Calculated properties

With DFT-PBEsol, we obtain for monoclinic CoMnS₃ [P2₁/m] a DOS near EF (about ±0.2 eV) of 0.453 states/eV per atom, a spin polarization around the Fermi energy of -20.98 %, a GH of 54.01 GPa, a Young's modulus E in the Hill approximation of 134.0 GPa, a largest on-site spin moment of 2.182 μB and a polycrystalline Poisson's ratio ν (Hill average) of 0.241. Calculations on the hexagonal YAuSi(101̄0) surface [P6̄2m] (12.0 Å film) with DFT-PBEsol yield a DOS near EF (about ±0.2 eV) of 0.375 states/eV per atom. Calculations on the orthorhombic MoAl₂(001) surface [Cmcm] (9.2 Å film) with DFT (LDA) yield a DOS near EF (about ±0.2 eV) of 0.701 states/eV per atom. With hybrid DFT (HSE06), we obtain for the (010) surface of RaN2 [C2/c] (4.5 Å film) a DOS near EF (about ±0.2 eV) of 0.354 states/eV per atom. Calculations on the (010) surface of Ag2CuAl2 [Imm2] (3.8 Å film) with hybrid DFT (HSE06) (remark: doubtful) yield a DOS near EF (about ±0.2 eV) of 0.308 states/eV per atom. With DFT (r2SCAN), we obtain for a (100)-oriented slab of Pd₄Au₄Ag (about 8 Å thick (on the ordered crystal's own axes), with Ni for the outermost Au) a DOS near EF (about ±0.2 eV) of 0.733 states/eV per atom, a spin polarization around the Fermi energy of -63.93 % and a largest on-site spin moment of 1.198 μB. With DFT (r2SCAN), we obtain for the tetragonal Hf₄AlP(100) surface [I422] (6.5 Å film) a DOS near EF (about ±0.2 eV) of 0.636 states/eV per atom. With r2SCAN+rVV10, we obtain for the (001) surface of CrNi2 [I4/mmm] (5.3 Å film) a DOS near EF (about ±0.2 eV) of 1.295 states/eV per atom. With mBEEF, we obtain for the cubic ZrTiMoPd(110) surface [F4̄3m] (6.8 Å film) a DOS near EF (about ±0.2 eV) of 0.952 states/eV per atom. Calculations on hexagonal CaCuSn [P6̄2m] with DFT-PBEsol yield a DOS near EF (about ±0.2 eV) of 0.425 states/eV per atom, a GH of 36.17 GPa, a Young's modulus E in the Hill approximation of 90.75 GPa, a C11 of 109.4 GPa, a C12 of 37.37 GPa and a C13 of 45.02 GPa. With DFT-PBEsol, we obtain for the orthorhombic CoNi₂B(110) surface [Cmcm] (7.8 Å film) a DOS near EF (about ±0.2 eV) of 1.009 states/eV per atom, a spin polarization around the Fermi energy of -52.13 % and a largest on-site spin moment of 1.584 μB. Calculations on the orthorhombic Ta₂Pd(001) surface [Fmmm] (12.8 Å film) with MS0 yield a DOS near EF (about ±0.2 eV) of 0.969 states/eV per atom. With DFT (r2SCAN), we obtain for the orthorhombic ZrInSb₂(010) surface [Amm2] (4.0 Å film) a DOS near EF (about ±0.2 eV) of 0.833 states/eV per atom. With DFT (LDA), we obtain for the (110) surface of ScAuAgGa [F-43m] (9.2 Å film) a DOS near EF (about ±0.2 eV) of 0.541 states/eV per atom. With hybrid DFT (HSE06), we obtain for the orthorhombic SrNi₄P₂(110) surface [Cmmm] (14.9 Å film) a DOS near EF (about ±0.2 eV) of 0.463 states/eV per atom. With DFT-PBEsol, we obtain for the cubic TaMn₂Si(110) surface [Fm3̄m] (4.1 Å film) a DOS near EF (about ±0.2 eV) of 0.809 states/eV per atom, a spin polarization around the Fermi energy of -33.57 % and a largest on-site spin moment of 1.657 μB.